DFT results

Formula & Symmetry & Case & Theory & Remark & Result \\
\hline
reaction Ru(Me-amd)2* + O* → Ru(CH3NC(CH2)NCH3)(Me-amd)* + OH* on Ru(10-11) & - & Me-amd: N,N'-dimethylacetamidinate & RPBE//rev-vdW-DF2 & this method puts whole depositions too far uphill & reaction energy at infinite separation of the adsorbed species 0.27 eV \\
Si-Si bond cleavage in SiH(OH)2-SiH3 (a cluster model of silicon) by HF in aqueous solution & - & 3 further explicit waters, etchant at 1 mol/L, associative path & LC-ωPBE-D3(BJ)/SMD//B3LYP-D4 & this method missed its lab check & free energy of the pre-reaction complex with respect to the isolated reactants at 25 °C 21.9 kJ/mol; G_rel of the Si–F bond-forming, H-transfer transition state TS1 (25 °C, zero at separated reactants) 52.8 kJ/mol; relative Gibbs energy of the intermediate adduct (25 °C, separated reactants taken as zero) 47.5 kJ/mol; Gibbs free energy change from the separate reactants to transition state 2 (Si–Si bond rupture with 3 H transfers) at 25 °C 87.6 kJ/mol; free energy of the product complex with respect to the isolated reactants at 25 °C -104.3 kJ/mol \\
IF5-adsorbed hydroxylated α-Al2O3 (0001) surface, 15.3 bridging OH groups/nm² & - & coverage 0.73 per nm², intact & r²SCAN+rVV10 & - & E_def(surface) 0.54 eV; adsorbate contribution to the deformation energy 0.22 eV; interaction energy between the distorted adsorbate and distorted surface -2.09 eV; E_ads,nl (nonlocal dispersion part of the adsorption energy) -0.37 eV; ΔZPE_ads 0.00 eV; highest adsorbate harmonic frequency 649 1/cm \\
amorphous In-Ga-Zn-O (In:Ga:Zn = 1:3:2) & - & O atom (bonded to 4 Zn; 2.89 Å from the defect) at interstitial H (charge -1; as a hydroxyl; nearest metals Ga at 2.4 Å, Ga at 2.5 Å, Zn at 2.6 Å, Zn at 2.7 Å and In at 2.8 Å) & HSE06 on r²SCAN geometries & such values missed their lab check; a learned potential made the glass; metals trap two of the electrons, and in HSE06 such forms are almost never as stable as charge +1 & ¹⁷O C_Q -2.17 MHz \\
the gas-phase reaction In(nPr)Cl2 → InCl2 + nPr & - & - & r²SCAN-D4//PBE0-D3(BJ) & not checked against measurements & bond dissociation enthalpy at 298 K 223.7 kJ/mol \\
single Al adatom on the La-terminated (331) surface of C15-Al2La & - & ideal cut, lowest-energy termination & DFT-PBEsol & not checked against measurements; this ideal face wouldn't be stable in equilibrium & effective formation energy at 300 °C relative to the stoichiometric bulk crystal -0.20 eV \\
a-SiO2 with a surface OH coverage of 4.1 per nm² & - & reaction tBuCOOH → O2CtBu* + H* (by O-H scission, opening one of the surface's Si-O bonds; tBuCOOH = pivalic acid), 1.45 nm² cell, gas at 10 Pa & transition-state theory on optB88-vdW//r²SCAN+rVV10 & r2SCAN+rVV10 missed its lab check on sticking probabilities; one patch of a glass that a learned potential made; the product can fall back, so it assumes a further step that takes 1 s; the slab has a lower form; with estimated vibrations & lg(r_net / s⁻¹) per site, competing pathways excluded, T = 150 °C -8.3; lg(r_net / s⁻¹) per site, competing pathways excluded, T = 250 °C -7.9; lg(r_net / s⁻¹) per site, competing pathways excluded, T = 350 °C -9.0; lg(r_net / s⁻¹) per site, competing pathways excluded, T = 450 °C -9.9 \\
monoclinic zirconium oxide & P21/c & Zr_i, charge +3, spin 1/2, about C1 symmetry, nucleus: Zr with 7 O at 2.01 to 2.36 Å and 1 Zr at 2.57 Å, 2.57 Å from the atom with the most spin & DD-PBE0 on HSE06 geometries & hardly checked against measurements for such a metal; the orbital term is left out, and may be large; the isotropic part lacks core polarization & ⁹¹Zr anisotropic hyperfine coupling constant b (A∥ = a + 2b) -17.0 MHz \\
amorphous Si3N4 with 4.3×10¹⁴ cm⁻² NH2 and 4.3×10¹⁴ cm⁻² NH & - & reaction C2H3O2* + H2 → AcOH + H* at a full inhibitor layer of acetic acid (bound by AcOH + NH2* → C2H3O2* + NH3; 4.3 per nm²), 1.16 nm² cell & r²SCAN+rVV10 & one patch of a glass that a learned potential made; the slab has a lower form & H–O separation at the saddle point for the bond that forms 1.27 Å; H–Si separation at the saddle point for the bond that forms 1.73 Å; transition-state distance of the cleaved H-H bond 0.95 Å; O–Si separation at the saddle point for the bond that breaks 1.80 Å; lower bound on ν_imag of the transition state 811 1/cm; ΔZPE‡ relative to the separated reactants 0.14 eV \\
bilayer α-In2Se3 with AbBcA BaCcB stacking (tetrahedral sides facing away from each other) & - & under a vertical pressure of 4 GPa, sites lettered from the bottom, anions in capitals & rev-vdW-DF2 & not checked against measurements; a layer's own planes slip at some shifts, so it may keep its form only by symmetry; sensitive to the choice of valence shells & interlayer spacing d (between the facing atomic planes) 2.486 Å \\
hydroxylated monoclinic HfO2(-111), with 2.3 terminal OH and 2.3 bridging OH per nm² & - & N atom (in C6H17HfN2; bonded to 2 C and Hf, and to Hf of the surface) of the adsorbed product of the step O-Hf(NEtMe)3* → O-HfH(NEtMe)2* + MeN=CHMe (earlier: Hf(NEtMe)4 binds at O-H and loses NEtMe as HNEtMe), coverage 0.76 per nm² & PBEsol ΔSCF on r²SCAN+rVV10 geometries & not checked against measurements; the product may have lower forms & change in N 1s binding energy from its value for N bonded to 2 C and one Hf in tetrakis(ethylmethylamido)hafnium(IV) vapour 0.17 eV \\
Mn diffusion along the Σ5 (210)[001] symmetric tilt grain boundary in fcc Cu & - & - & DFT-r2SCAN & this method missed its lab check & energy change on segregation from the lowest-energy site in bulk Cu (negative if energetically favourable) -0.30 eV \\
glassy phosphosilicate network of composition Si32P4O74 with 0.125 P atoms per Si & - & reaction P=O + HF → P(F)-OH of one molecule with one P=O bond, at one 1.45 Å bond picked as typical, with the attacked P bonded to O at 1.45, O at 1.57, O at 1.57 and O at 1.58 Å, and the double bond's O to 1 P & PBE0-D3(BJ) on r²SCAN+rVV10 geometries & the same calculation in r2SCAN+rVV10 missed its lab check on reaction energies; the glass is a bond-switching model & energy of reaction from the separated gas molecule and glass, negative when energetically favored 0.12 eV \\
4-layer stack of InSe in AbbA CaaC AccA CbbC stacking & - & sites lettered from the bottom, anions in capitals & optB86b-vdW & not checked against measurements & VB edge position relative to E_vac on the upper side -5.620 eV; CBM energy referenced to the top-surface vacuum level -4.929 eV \\
reaction MoCp2Cl2* → Mo(cyclo[CCHCHCHCH])CpCl2* + H* on Mo(110) & - & - & r²SCAN+rVV10//rev-vdW-DF2 & this method puts whole depositions too far uphill & reaction energy at infinite separation of the adsorbed species -4.05 eV \\
the gas-phase reaction SnBr4 + HF → SnFBr3 + HBr & - & - & PBE0-D3(BJ) & not checked against measurements & ΔH_rxn at 298 K 52.1 kJ/mol; reaction entropy at a temperature of 298 K and a pressure of 1 bar 20 J/(mol K) \\
Si(100)-(2×1):H with one H on each dimer atom & - & etch step H(g) → H (on the site's own Si), with the surface's Ge-Si (the named bond) parted (the first reaction of H• near the Si-Ge back bond of (*Ge)(*Si)(*SiH)SiH; Ge in place of one of the site's Si neighbours), 1.18 nm² cell & r²SCAN+rVV10 & this method missed its lab check on barriers; another bond may react more easily; no saddle was found; semilocal DFT tends to lower or remove radicals' barriers & activation energy from the initial state 0.00 eV \\
zinc-blende GaAs & F-43m & interstitial O, charge 0 & DFT-r2SCAN & - & Q_As (Bader, single atom at r = 5.0 Å from the defect centre) -0.67 e; Q_Ga (Bader, single atom at r = 5.0 Å from the defect centre) 0.66 e \\
amorphous In-Ga-Zn-O (In:Ga:Zn = 5:1:6) & - & O atom (bonded to 1 In, 1 Ga and 1 Zn; 3.81 Å from the defect) at interstitial H (charge -1; as a hydroxyl; nearest metals Zn at 2.4 Å, Zn at 2.5 Å, In at 2.7 Å, Zn at 2.9 Å and Zn at 3.3 Å) & DFT-r2SCAN & not checked against measurements; a learned potential made the glass; it may ionize in a larger cell; metals trap two of the electrons, and in HSE06 such forms are almost never as stable as charge +1; without the cell's charged background, about 0.2 eV higher per unit of positive charge; with the core hole its sign may differ & initial-state O 1s core-level binding energy shift relative to the O average in the defect-free film -0.17 eV; initial-state chemical shift of the O 1s XPS binding energy from the same atom's defect-free value 0.17 eV \\
interstitial hydrogen near the interface between Si3N4 and Si(001) & - & 4.3 Å into the amorphous Si3N4 from interface 2, bonded to 1 N at charge +1, bonded to 1 Si at charge -1 & TASK & one site in one model; the same calculation in HSE06 missed its lab check & U_eff (q = 0) -3.69 eV \\
Pt/a-Al2O3/Pt junction with (111)-oriented electrodes & - & Al atom (bonded to 3 O at 1.80 to 1.86 Å and 2 Pt at 2.45 to 2.83 Å; 2.2 Å into the amorphous Al2O3 from the electrode's outer plane) in a stack & LAK ΔSCF on r²SCAN geometries & atoms' shifts narrowly missed their lab check; one small model of the interface; the oxide's binding energies are probably too high & BE(Al 2p) from the Fermi level after calibration against a single measured line 73.63 eV \\
Ti-doped orthorhombic Pbcn HfO2 with 6.25% of cation sites doped & - & clamped to the polar phase's (001) plane at -3% biaxial strain, in its own lowest orientation, one quasi-random Hf30Ti2O64 cell & DFT-r2SCAN & not checked against measurements & shortest axis of the pseudocubic unit cell 4.861 Å; middle pseudocubic lattice parameter 5.085 Å; longest pseudocubic axis 5.790 Å \\
AuCd-type MoPt & - & r2SCAN structure, axes b < a < c & r²SCAN+SOC & - & ρ₀λ product along a (constant mean free path approximation) 8.93 ×10⁻¹⁶ Ω m²; b-axis ρ₀λ figure of merit in the constant-mean-free-path approximation 7.67 ×10⁻¹⁶ Ω m²; (ρ₀λ)_c, constant mean free path 20.0 ×10⁻¹⁶ Ω m²; resistivity × mean free path (constant MFP, based on direction-averaged conductivity) 10.3 ×10⁻¹⁶ Ω m² \\
the gas-phase reaction SiH4 + H2O → SiH3(OH) + H2 & - & - & transition-state theory on CCSD(T)//PBE0-D3(BJ) & not checked against measurements; the barrier from the reactants' complex may be much higher & log10 of the reaction frequency per molecule (s⁻¹) in 100 Pa of co-reactant at 200 °C -14.4; log10 of the reaction frequency per molecule (s⁻¹) in 100 Pa of co-reactant at 300 °C -11.2; log10 of the reaction frequency per molecule (s⁻¹) in 100 Pa of co-reactant at 400 °C -8.9 \\